Simulation summary

Q: What does r²SCAN give for Hg substituting for Na in rock-salt NaF (Fm-3m) (1 in 16)?
A: The cell spin magnetic moment is 1 μB and the largest atomic spin magnetic moment is 0.431 μB.

Q: What does SCAN give for a neutral Cd-site vacancy (VCd) in CdBe3SSe3 (R3m) (simulation box of 32 atoms) (remark: doubtful)?
A: The cell spin magnetic moment is 1.959 μB.

Q: What does r²SCAN give for neutral antisite Bi on the Fe sublattice (BiFe) in alpha-BiFeO3 (simulation box of 30 atoms)?
A: The cell spin magnetic moment is 5 μB and the largest atomic spin magnetic moment is 3.981 μB.

Q: What does PBE+D3(BJ) give for substitutional Ti on the Al site (TiAl) in AlBNP (P-6m2) (+1.5% biaxial strain in the (0001) plane (indexed on the ordered cell), 12.5% Ti doping) (remark: doubtful)?
A: The cell spin magnetic moment is 0.257 μB and the largest atomic spin magnetic moment is 0.013 μB.

Task: estimate the PBEsol+D3(BJ) result for a neutral Ge-site vacancy (VGe) (site 2 of 2) in GeSi2N4 (Pm) (simulation box of 28 atoms).
Answer: cell spin magnetic moment 3.999 μB and largest atomic spin magnetic moment 0.926 μB

Task: estimate the PBE0 result for a neutral Se-site vacancy (VSe) in SrSe (Fm-3m) (simulation box of 32 atoms) (remark: doubtful).
Answer: cell spin magnetic moment 0.000 μB

Q: What does r2SCAN+D3(BJ) give for substitutional H on the O site (HO) in ilmenite-type LiNbO3 (1 out of 24)?
A: The cell spin magnetic moment is 1 μB and the largest atomic spin magnetic moment is 0.242 μB.

Task: estimate the r²SCAN result for substitutional Fe on the Ti site (FeTi) in rutile (TiO2) (1 out of 8).
Answer: cell spin magnetic moment 4 μB and largest atomic spin magnetic moment 3.042 μB

Q: What does GGA-PBE give for a neutral Ge-site vacancy (VGe) in SnGeO4 (Cmmm) (simulation box of 24 atoms)?
A: The cell spin magnetic moment is 3.998 μB and the largest atomic spin magnetic moment is 0.345 μB.

Q: What does rev-vdW-DF2 give for neutral antisite W on the Te sublattice (WTe) (site 1 of 4) in WMoSeSTe2 (P3m1) (simulation box of 36 atoms) (remark: doubtful: the moment doesn't fit the electron count, so bands are partly filled on this k-mesh)?
A: The cell spin magnetic moment is 1.585 μB and the largest atomic spin magnetic moment is 0.651 μB.

Task: estimate the PBEsol+D3(BJ) result for a neutral Ga vacancy (site 3 of 3) in InGa3AlAs5 (Cm) (30-atom cell) (remark: doubtful: the moment doesn't fit the electron count, so bands are partly filled on this k-mesh).
Answer: cell spin magnetic moment 0.848 μB and largest atomic spin magnetic moment 0.087 μB

Q: What does HSE06 give for neutral antisite W on the Se sublattice (WSe) in 2H-WSe2 ((0001)-oriented, in-plane biaxial strain of +0.5%, supercell size 24 atoms) (remark: doubtful)?
A: The cell spin magnetic moment is 0.500 μB and the largest atomic spin magnetic moment is 0.581 μB.

Task: estimate the GGA-PBE result for substitutional Al on the Sn site (AlSn) (site 3 of 4) in Sn4SiGeN8 (Pm) (with 12.5% aluminum) (remark: doubtful: the moment doesn't fit the electron count, so bands are partly filled on this k-mesh).
Answer: cell spin magnetic moment 0.698 μB and largest atomic spin magnetic moment 0.173 μB

Task: estimate the GGA-PBEsol result for substitutional Er on the Ti site (ErTi) in TiSi3O8 (P2/m) (1 out of 4) (remark: doubtful).
Answer: cell spin magnetic moment 3.803 μB and largest atomic spin magnetic moment 3.056 μB

Task: estimate the GGA-PBEsol result for substitutional N on the C site (NC) (site 6 of 6) in TiSi5C6 (P3m1) (with 16.7% nitrogen) (remark: doubtful).
Answer: cell spin magnetic moment 0.380 μB and largest atomic spin magnetic moment 0.234 μB

Task: estimate the GGA-PBEsol result for a neutral S-site vacancy (VS) (next to 1 Zr) in GdFeO3-type BaZrS3 (simulation box of 40 atoms) (remark: doubtful: the moment doesn't fit the electron count, so bands are partly filled on this k-mesh).
Answer: cell spin magnetic moment 0.667 μB and largest atomic spin magnetic moment 0.065 μB